With transition-state theory on RPBE//r²SCAN+rVV10, we obtain for the reaction GeH4(g) → GeH3* + H* (dissociative adsorption; GeH3 goes to the Si adatom and H to the Si rest atom) at an adatom and the nearest rest atom (bare Si and bare Si) on clean Si(111)-2×2 with adatoms (1.54 nm² cell) (remark: r2SCAN+rVV10 missed its lab check on barriers) a log₁₀ of the rate of crossing the barrier from the gas, per free site, in s⁻¹, at p = 1 Torr and T = 400 °C of -2.6, a log₁₀ of the rate of crossing the barrier from the gas, per free site, in s⁻¹, at p = 1 Torr and T = 600 °C of -1.1, a log₁₀ of the rate of crossing the barrier from the gas, per free site, in s⁻¹, at p = 1 Torr and T = 800 °C of -0.1 and a log₁₀ of the rate of crossing the barrier from the gas, per free site, in s⁻¹, at p = 1 Torr and T = 1000 °C of 0.7.
With transition-state theory on r²SCAN+rVV10, we obtain for the etch step (*O)SiF3 + HCl(g) → *OH + SiClF3(g) (HCl breaking the last Si-O back bond; once the site has reacted with 2 HF) on amorphous SiO2 (4.1 OH/nm²) (one Si at the site coordinated before the step to F at 1.56, 1.57 and 1.57 Å and O at 1.60 Å, 1.45 nm² simulation cell) (remark: this method missed its lab check on barriers; one patch of a glass that a learned potential made; one site of one small amorphous model; the surface is metastable, as it has a lower form) a log10 of the rate per vacant site in s⁻¹ for barrier crossing from the gas phase, 1 Torr and 25 °C of -14.1, a log10 of the rate per vacant site in s⁻¹ for barrier crossing from the gas phase, 1 Torr and 250 °C of -7.2, a log10 of the rate per vacant site in s⁻¹ for barrier crossing from the gas phase, 1 Torr and 600 °C of -3.4, a log10 k (k in s⁻¹) at 25 °C, starting from the adsorbed state of -10.6, a log10 k (k in s⁻¹) at 250 °C, starting from the adsorbed state of -1.1 and a log10 k (k in s⁻¹) at 600 °C, starting from the adsorbed state of 3.9.
Calculations on the reaction H2(g) + Cl* → H* + HCl(g) (exchange with a surface group; the two bonds swap partners) at a surface Si atom on Cl-covered Si0.5Ge0.5(001)-2×1, strained to the lattice of Si (−2.0%) (2.36 nm² cell) with transition-state theory on rev-vdW-DF2//r²SCAN+rVV10 (remark: not checked against measurements; one random arrangement of the alloy) yield a log₁₀ of the rate of crossing the barrier from the gas, per free site, in s⁻¹, at p = 1 Torr and T = 400 °C of -9.9, a log₁₀ of the rate of crossing the barrier from the gas, per free site, in s⁻¹, at p = 1 Torr and T = 600 °C of -6.7, a log₁₀ of the rate of crossing the barrier from the gas, per free site, in s⁻¹, at p = 1 Torr and T = 800 °C of -4.6 and a log₁₀ of the rate of crossing the barrier from the gas, per free site, in s⁻¹, at p = 1 Torr and T = 1000 °C of -3.2.